At the PET-OMat-S (machine-learned potential) level, pyrite-type OsS2 [Pa-3] shows a lowest Γ-point phonon frequency excluding acoustic modes (imaginary reported as negative) of 114.3 cm-1.

At the PET-OMAD-S (machine-learned potential) level, a 2D slab of Ga1 Se1 (uniaxial Δa/a0 = +1.5% at fixed transverse dimensions, with a the shortest lattice vector) shows a lowest Γ-point phonon frequency excluding acoustic modes (imaginary reported as negative) of 48.08 cm-1.

According to PBEsol, Cs2 F3 I3 Pt1 [Fmm2] has a lowest Γ-point phonon frequency excluding acoustic modes (imaginary reported as negative) of -31.67 cm-1.

At the PBEsol level, ordered Ga0.5Al0.5Sb [R3m] (shear strain of +1.12% between the [1-100] and [11-20] directions) shows a lowest Γ-point phonon frequency excluding acoustic modes (imaginary reported as negative) of 43.69 cm-1.

According to PET-MAD-S 1.6 (machine-learned potential), C4 Pd1 Pt1 Rb4 [P-3m1] (-1.5% equibiaxial strain in (0001)) has a lowest Γ-point phonon frequency excluding acoustic modes (imaginary reported as negative) of 42.56 cm-1.

According to PET-MAD-S 1.6+D3(BJ) (machine-learned potential), Ag1 N1 O2 [Imm2] (+1.2% strain applied along the [100] axis) has a lowest Γ-point phonon frequency excluding acoustic modes (imaginary reported as negative) of 56.91 cm-1.

According to MACE-MPA-0 (machine-learned potential), Hf2 Mo1 O8 V1 [Cmm2] has a lowest Γ-point phonon frequency excluding acoustic modes (imaginary reported as negative) of 80.43 cm-1.

At the CHGNet 0.3.0 (machine-learned potential) level, cubic Li3Bi [Fm-3m] (+1.2% equibiaxial strain in (001)) shows a lowest Γ-point phonon frequency excluding acoustic modes (imaginary reported as negative) of 82.52 cm-1.

According to r2SCAN, L10 PdZn [P4/mmm] (+2% uniaxial strain along [100]) has a lowest Γ-point phonon frequency excluding acoustic modes (imaginary reported as negative) of 175.4 cm-1.

According to PBE, C1 Nb1 Ta1 [P-3m1] (-0.75% equibiaxial strain in (11-20)) has a lowest Γ-point phonon frequency excluding acoustic modes (imaginary reported as negative) of 72.52 cm-1.

According to PET-MAD-S 1.6 (machine-learned potential), GaAlSbBi [Pmm2] has a lowest Γ-point phonon frequency excluding acoustic modes (imaginary reported as negative) of 50.84 cm-1.

At the rigid-ion Morse (force field) level, MgZn5O6 [Cm] shows a lowest Γ-point phonon frequency excluding acoustic modes (imaginary reported as negative) of 97.10 cm-1.